[r²SCAN] Er₂RuIr (space group Fm3̄m, cubic): E_f = -0.8 eV atom⁻¹
[r²SCAN] Sc₃MnO (space group Pm3̄m, cubic): E_f = -1.3 eV atom⁻¹
[r²SCAN] Ta3CoB5 (space group P-62m): E_f = -0.6 eV atom⁻¹
[r²SCAN] TiRh₄Al (space group I4/mmm, tetragonal): E_f = -0.8 eV atom⁻¹
[r²SCAN] α-quartz GeO2 (space group P3121): E_f = -1.8 eV atom⁻¹ [measured: formation enthalpy -1.904 eV/atom (hexagonal, 298 K)]
[r²SCAN] HfTaNb₂P₃S (space group P3m1, trigonal): E_f = -1.2 eV atom⁻¹
[LDA] PaNi₂OsBe₂ (space group Cmmm, orthorhombic): E_f = -0.4 eV atom⁻¹
[r²SCAN] ZnGa₆GeP₈ (space group P4̄2m, tetragonal): E_f = -0.5 eV atom⁻¹
[r²SCAN] CuBeAlSi₂S₇ (space group P3₁, trigonal): E_f = -0.8 eV atom⁻¹
[r²SCAN] Li₄Re₂O₉ (space group P3̄c1, trigonal): E_f = -2.0 eV atom⁻¹
[r²SCAN] ZnS (space group P42/mnm): E_f = -0.9 eV atom⁻¹ [measured: ZnS (sphalerite, F-43m): formation enthalpy -205.98 kJ/mol (298.15 K)]
[r²SCAN] Al₁₃Ti₃O₂₁ (space group R3̄, rhombohedral): E_f = -3.1 eV atom⁻¹
[PBEsol] ZnGaHfN₃ (space group Cc, monoclinic): E_f = -0.8 eV atom⁻¹
[r²SCAN] ordered Na₁.₅Li₀.₅ZnSiS₄ (space group P4̄, tetragonal): E_f = -1.1 eV atom⁻¹
[r²SCAN] Y₃NiAl₃Si₂ (space group P6̄2m, hexagonal): E_f = -0.8 eV atom⁻¹
[r²SCAN] Mg₂Zr₂N (space group P3̄m1, trigonal): E_f = -0.8 eV atom⁻¹
[r²SCAN] SrLa₅Al₅MoO₁₈ (space group P4mm, tetragonal): E_f = -3.4 eV atom⁻¹
[r²SCAN] ScFe₂SiC (space group Cmcm, orthorhombic): E_f = -0.4 eV atom⁻¹
[r²SCAN] Ru₂ZnAl (space group Fm3̄m, cubic): E_f = -0.3 eV atom⁻¹
[r²SCAN] D03 Fe₃Ga: E_f = -0.1 eV atom⁻¹
[r²SCAN] NiTi₂Te₆ (space group P3̄m1, trigonal): E_f = -0.6 eV atom⁻¹
[r²SCAN] Ti6SnC3 (space group P63/mmc): E_f = -0.7 eV atom⁻¹
[r²SCAN] InZrTe (space group P4/nmm, tetragonal): E_f = -0.7 eV atom⁻¹
[r²SCAN] cubic HfO2 (space group Fm-3m): E_f = -3.7 eV atom⁻¹ [measured: HfO2 (phase not stated): formation enthalpy -3.862 eV/atom (298 K)]
[HSE06] δ-MoN (space group P63mc): E_f = -0.4 eV atom⁻¹ [measured: MoN (phase not stated): formation enthalpy -0.363 eV/atom]
[r²SCAN+U] Ba₂CuO₃ (space group Immm, orthorhombic): E_f = -2.2 eV atom⁻¹
[r²SCAN] MnTi₃N₄ (space group R3̄m, rhombohedral): E_f = -1.6 eV atom⁻¹
[r²SCAN] YBiHf2O8 (space group P1): E_f = -3.0 eV atom⁻¹
[r²SCAN] Ge2Si2O7 (space group C2/c): E_f = -2.3 eV atom⁻¹
[r²SCAN] Ta₄Ni₂O (space group Fd3̄m, cubic): E_f = -0.8 eV atom⁻¹
[r²SCAN] Mg₂Zn₂InNS₄ (space group P3m1, trigonal): E_f = -1.0 eV atom⁻¹
[r²SCAN] Ho₂PtAl₃ (space group R3̄m, rhombohedral): E_f = -0.9 eV atom⁻¹